Calculated properties

1. K2CuCl3 (Pnma, no. 62): r2SCAN+rVV10 (remark: without LO-TO splitting) maximum zone-center phonon frequency (no LO-TO splitting) 242 cm⁻¹
2. Heusler Ru2HfSn (Fm-3m): DFT (r2SCAN) (remark: without LO-TO splitting) maximum zone-center phonon frequency (no LO-TO splitting) 222 cm⁻¹
3. Ge5Si11 (P1, no. 1): DFT (r2SCAN) (remark: without LO-TO splitting) maximum zone-center phonon frequency (no LO-TO splitting) 499 cm⁻¹
4. Ba2CeSbO6 (C2/m, no. 12): r2SCAN+U (remark: without LO-TO splitting) maximum zone-center phonon frequency (no LO-TO splitting) 728 cm⁻¹
5. MnScF5 (C2/c): r2SCAN+U (remark: without LO-TO splitting) maximum zone-center phonon frequency (no LO-TO splitting) 593 cm⁻¹
6. Li4Al3Si3O12Cl (P-43n, no. 218): DFT (r2SCAN) (remark: without LO-TO splitting) maximum zone-center phonon frequency (no LO-TO splitting) 1041 cm⁻¹
7. MgV2O4 (Cm, no. 8): r2SCAN+U (remark: without LO-TO splitting) maximum zone-center phonon frequency (no LO-TO splitting) 685 cm⁻¹
8. ZnVF5 (C2/c, no. 15): r2SCAN+U (remark: has imaginary modes; without LO-TO splitting) maximum zone-center phonon frequency (no LO-TO splitting) 623 cm⁻¹
9. MgNi4O8 (R-3m, no. 166): r2SCAN+U (remark: without LO-TO splitting) maximum zone-center phonon frequency (no LO-TO splitting) 661 cm⁻¹
10. HgGeSe (Pmn21, no. 31): r2SCAN+rVV10 (remark: without LO-TO splitting) maximum zone-center phonon frequency (no LO-TO splitting) 223 cm⁻¹
11. MnN4H8Cl2 (C2/m): r2SCAN+rVV10 (remark: without LO-TO splitting) maximum zone-center phonon frequency (no LO-TO splitting) 3458 cm⁻¹
12. BaMgO2 (P3121, no. 152): DFT (r2SCAN) (remark: without LO-TO splitting) maximum zone-center phonon frequency (no LO-TO splitting) 637 cm⁻¹